Calculated properties

When Au5Ag3 (space group I4/mmm) (+2% (110) biaxial strain) is calculated with SevenNet-l3i5 (machine-learned potential), the volume is 18 Å³/atom.